First-principles data

* Mo₂WTe₂Se₄ (P3m1, No. 156), V_Te center, Wyckoff site 1a, (x, y, z) = (0, 0, 0.58), atomic chemical potentials minimizing the defect formation energy: r2SCAN+rVV10 with HSE06 band edges (remark: further charges may be stable) defect formation energy with EF halfway between the VBM and CBM 1.48 eV
* AcCl₃ (actinium chloride) (P6₃/m, No. 176), Cuᵢ center, in the growth limit that most favours this defect: r2SCAN+rVV10 with HSE06 band edges (remark: further charges may be stable) defect formation energy with EF halfway between the VBM and CBM 1.27 eV
* CuAgO₂ (C2/m, No. 12), C_O center, reservoirs: phases into which the host would decompose: r2SCAN with HSE06 band edges defect formation energy with EF halfway between the VBM and CBM 7.30 eV
* VRuAs (F-43m), Si on As's site, in the growth that favours it most: r2SCAN with HSE06 band edges defect formation energy with EF halfway between the VBM and CBM 1.23 eV
* ordered Sr₀.₅Ca₀.₅P (P-62m, No. 189), Ge_P center, Wyck. 2e, frac. coords 0 0 0.19, defect's lowest-energy growth limit: r2SCAN+rVV10 with HSE06 band edges defect formation energy with EF halfway between the VBM and CBM 1.38 eV
* In₂HgCu₂S₅ (Cm, No. 8), F_S center, Wyckoff site 2a, (x, y, z) = (0.29, 0, 0.53), atomic chemical potentials minimizing the defect formation energy: r2SCAN with HSE06 band edges defect formation energy with EF halfway between the VBM and CBM 1.07 eV
* zinc-blende GaAs (F-43m), Ce on Ga's site, in the growth that favours it most: r2SCAN with HSE06 band edges defect formation energy with EF halfway between the VBM and CBM 2.99 eV
* ZnLaPO (P4/nmm, No. 129), V_O center, in the growth limit that most favours this defect: r2SCAN with HSE06 band edges (remark: further charges may be stable) defect formation energy with EF halfway between the VBM and CBM 0.56 eV
* CuSr₂O₂Br (R-3m, No. 166), V_Br center, in the growth limit that most favours this defect: r2SCAN with HSE06 band edges defect formation energy with EF halfway between the VBM and CBM 1.99 eV
* DyNiBi (F-43m), Dy vacancy, in the growth that favours it most: r2SCAN with HSE06 band edges (remark: further charges may be stable) defect formation energy with EF halfway between the VBM and CBM 1.56 eV
* ordered CdSnAs₀.₅P₁.₅ (C2, No. 5), V_Cd center, in the growth limit that most favours this defect: r2SCAN+rVV10 with HSE06 band edges (remark: further charges may be stable) defect formation energy with EF halfway between the VBM and CBM 2.11 eV
* Al₂La₄O₉ (P2₁/c, No. 14), La_Al center, Wyck. 4e, frac. coords 0.15 0.19 0.62, defect's lowest-energy growth limit: r2SCAN with HSE06 band edges defect formation energy with EF halfway between the VBM and CBM 1.93 eV
* Sr3ZnPdO6 (R-3c), Sr vacancy, in the growth that favours it most: r2SCAN with HSE06 band edges defect formation energy with EF halfway between the VBM and CBM 2.02 eV
* Sr₂MgMoO₆ (strontium magnesium molybdate) (I4/m, No. 87), Mg_Sr center, in the growth limit that most favours this defect: r2SCAN with HSE06 band edges defect formation energy with EF halfway between the VBM and CBM 2.15 eV
* Sr(NO3)2 (Pa-3), O vacancy, in equilibrium with the phases into which the crystal would decompose: r2SCAN with HSE06 band edges defect formation energy with EF halfway between the VBM and CBM 0.86 eV
* La2SnS5 (Pbam), Sn vacancy, in the growth that favours it most: r2SCAN with HSE06 band edges defect formation energy with EF halfway between the VBM and CBM 2.00 eV
* InSiTe (R-3m), F on Te's site, in the growth that favours it most: r2SCAN+rVV10 with HSE06 band edges defect formation energy with EF halfway between the VBM and CBM 1.17 eV
* AgAuO2 (P21/c), Ag vacancy, in equilibrium with the phases into which the crystal would decompose: r2SCAN with HSE06 band edges defect formation energy with EF halfway between the VBM and CBM 0.97 eV
* Cu2MgTiS4 (I-42m), Mg on Cu's site, in the growth that favours it most: r2SCAN with HSE06 band edges (remark: further charges may be stable) defect formation energy with EF halfway between the VBM and CBM 0.70 eV
* phenacite-type germanium nitride, Ge_N center, 6h site at (0.33, 0.3, 0.25), in equilibrium with the host's decomposition products: r2SCAN with HSE06 band edges (remark: further charges may be stable) defect formation energy with EF halfway between the VBM and CBM 4.70 eV
* MgO (Fm-3m), Zr on Mg's site, in the growth that favours it most: r2SCAN with HSE06 band edges defect formation energy with EF halfway between the VBM and CBM -0.35 eV
* monoclinic GaAlO3 (C2/m), N on O's site, site 4i at 0.5 0 0.24, in the growth that favours it most: r2SCAN with HSE06 band edges defect formation energy with EF halfway between the VBM and CBM 2.19 eV
* SrBe2N2 (I4/mcm), interstitial Sr, in the growth that favours it most: r2SCAN with HSE06 band edges defect formation energy with EF halfway between the VBM and CBM 3.91 eV
* In₂Li₂SiSe₆ (Cc, No. 9), Mg_In center, Wyckoff site 4a, (x, y, z) = (0.02, 0.4, 0.31), atomic chemical potentials minimizing the defect formation energy: r2SCAN+rVV10 with HSE06 band edges defect formation energy with EF halfway between the VBM and CBM 0.36 eV
* monoclinic NaSbS2 (C2/c), Sn on Sb's site, in the growth that favours it most: r2SCAN with HSE06 band edges (remark: further charges may be stable) defect formation energy with EF halfway between the VBM and CBM 0.12 eV
* PbIBr (lead bromide iodide) (Pnma, No. 62), V_Br center, in the growth limit that most favours this defect: r2SCAN+rVV10 with HSE06 band edges (remark: further charges may be stable) defect formation energy with EF halfway between the VBM and CBM 0.14 eV
* Hf₃Ba₄O₁₀ (I4/mmm, No. 139), Cl_O center, Wyck. 4e, frac. coords 0 0 0.21, defect's lowest-energy growth limit: r2SCAN with HSE06 band edges defect formation energy with EF halfway between the VBM and CBM 0.19 eV
* Cu₄SiP₈ (I4₁/a, No. 88), As_P center, 16f site at (0.09, 0.14, 0.37), most favorable growth conditions for the defect: r2SCAN with HSE06 band edges defect formation energy with EF halfway between the VBM and CBM 0.14 eV
* NbS₄ (C2/c, No. 15), Hᵢ center, in the growth limit that most favours this defect: r2SCAN+rVV10 with HSE06 band edges defect formation energy with EF halfway between the VBM and CBM 0.81 eV
* ZnCd₂Se₂S (Cmc2₁, No. 36), Se_S center, in the growth limit that most favours this defect: r2SCAN+rVV10 with HSE06 band edges (remark: Its formation energy is below zero at every Fermi level, so either the crystal takes up this defect in bulk, or a competing phase that would limit it isn't listed) defect formation energy with EF halfway between the VBM and CBM -0.13 eV
* ZrS₃ (zirconium trisulfide) (P2₁/m, No. 11), P_S center, Wyck. 2e, frac. coords 0.03 0.25 0.83, defect's lowest-energy growth limit: r2SCAN+rVV10 with HSE06 band edges defect formation energy with EF halfway between the VBM and CBM 1.51 eV
* Bi₂Mg₂Ba (P-3m1, No. 164), Mgᵢ center, in the growth limit that most favours this defect: r2SCAN+rVV10 with HSE06 band edges (remark: further charges may be stable) defect formation energy with EF halfway between the VBM and CBM 0.74 eV